Computed values

r2SCAN predicts that the (110) surface of Nb5CrMn4 (P4/mmm) (8.6 Å film) has a surface energy of 2.31 J/m².
r2SCAN predicts that Ir2Si(010) surface (#62) (8.0 Å thick) has a surface energy of 2.43 J/m².
r2SCAN+SOC predicts that MoAl(001) surface (#227) (6.2 Å thick) (remark: doubtful: it includes the strain energy of another functional's geometry) has a surface energy of 2.40 J/m².
PET-MAD-S 1.6 (machine-learned potential) gives Zn3S2Se(11-20) surface (#156) (7.7 Å thick) a surface energy of 0.48 J/m².
PET-MAD-S 1.6 (machine-learned potential) gives Cd4HgS4Te(010) surface (#8) (4.2 Å thick) a surface energy of 0.31 J/m².
LDA gives RbKZn2P2(11-20) surface (#164) (6.1 Å thick) (remark: doubtful: it includes the strain energy of another functional's geometry) a surface energy of 0.72 J/m².
PBEsol predicts that BiF3(001) surface (#63) (10.9 Å thick) has a surface energy of 0.34 J/m².
LDA gives the (100) surface of beta-PtO2 (Pnnm) (13.4 Å film) (remark: doubtful: it includes the strain energy of another functional's geometry) a surface energy of 2.06 J/m².
r2SCAN gives TiRuCoAl(110) surface (#216) (10.4 Å thick) a surface energy of 2.78 J/m².
MACE-MPA-0 (machine-learned potential) predicts that Mg3ZrCu4(10-10) surface (#166) (5.1 Å thick) (remark: doubtful: the cells may differ in a second way, such as a distortion that only some of them made, so their differences needn't come from the stated change) has a surface energy of 1.06 J/m².
r2SCAN predicts that HfAgGe2(101) surface (#129) (10.7 Å thick) has a surface energy of 1.51 J/m².
PBEsol+SOC predicts that PrPd2Si2(100) surface (#139) (4.1 Å thick) (remark: not the ground state) has a surface energy of 1.57 J/m².